Calculated properties

With r2SCAN, we obtain for the (111) facet of Zr₂Pd₃Cd (space group P4mm) a surface energy per unit area of 1.58 J/m2.
Calculations on the (010) facet of TbSbO₄ (space group P1̄) with r2SCAN yield a surface energy per unit area of 1.43 J/m2.